Calculated properties

1. the aqueous cleavage of the Si-N bond of SiH-NH at a corner of the cage Si4(NH)6, whose other corners bear H (a cluster model of silicon nitride) by acid hydrolysis with H3O⁺, 3 further explicit waters, etchant at 1 mol/L, associative path: ωB97M-V/SMD//B3LYP-D4 (remark: this method missed its lab check; no saddle was found, so a constrained structure stands in for it) electronic energy of the first transition state relative to the separated reactants (Si-O forms) -61.1 kJ/mol
2. the aqueous cleavage of the Si-H bond of SiH2F-H by OH⁻, 3 further explicit waters, etchant at 1 mol/L, associative path: ωB97M-V/SMD//B3LYP-D4 (remark: this method missed its lab check; no saddle was found, so a constrained structure stands in for it) electronic energy of the first transition state relative to the separated reactants (Si-O forms and H transfer) -16.8 kJ/mol
3. Si–H bond cleavage in SiH2F-H by H2O in aqueous solution, 3 further explicit waters, in pure water, associative path: ωB97M-V/SMD//B3LYP-D4 (remark: this method missed its lab check; no saddle was found, so a constrained structure stands in for it) electronic energy of the first transition state relative to the separated reactants (Si-O forms) -12.2 kJ/mol
4. Si-N bond breaking in silicon nitride (modeled by the cluster Si(NH2)2(OH)-NHSiH3) by an aqueous etchant of HF plus H3PO4, 3 further explicit waters, etchant at 1 mol/L, its parts already together, associative path: ωB97M-V/SMD//B3LYP-D4 (remark: this method missed its lab check; the vibrations don't confirm a saddle) electronic energy of the first transition state relative to the separated reactants (Si-F forms) -63.0 kJ/mol